DFT results

We ran transition-state theory on optB88-vdW//r2SCAN+rVV10 (no better than guessing on published processes) on the initial uptake of tetrakis(dimethylamido)hafnium after the inhibitor pyrrole (100 Pa; a full layer wherever it stays) on uncovered W(110) vs. NH<sub>2</sub>/NH-terminated amorphous Si<sub>3</sub>N<sub>4</sub> (4.3 and 4.3 per nm² respectively) (precursor gas at 10 Pa) (remark: r2SCAN+rVV10 missed its lab check on sticking probabilities; first steps on ideal surfaces, not a film's selectivity; one patch of a glass that a learned potential made; the slab has a lower form; this approach missed its lab check on selectivity; uptake on Si3N4 is rough; uptake on W(110) is rough) and found that its log10 of the uptake selectivity for W(110) over Si<sub>3</sub>N<sub>4</sub> (ratio of rates) at 150 °C is -12.8, its log10 of the uptake selectivity for W(110) over Si<sub>3</sub>N<sub>4</sub> (ratio of rates) at 250 °C is -10.8 and its log10 of the uptake selectivity for W(110) over Si<sub>3</sub>N<sub>4</sub> (ratio of rates) at 350 °C is -9.1.